Calculated properties

Task: estimate the HSE06@PBE result for the (11$\bar{2}$0) face of ordered Mg$_{0.25}$Zn$_{0.75}$S$_{0.5}$Se$_{0.5}$ [P3m1, #156] (3.9 Å thick).
Answer: ionization potential (IP) 7.02 eV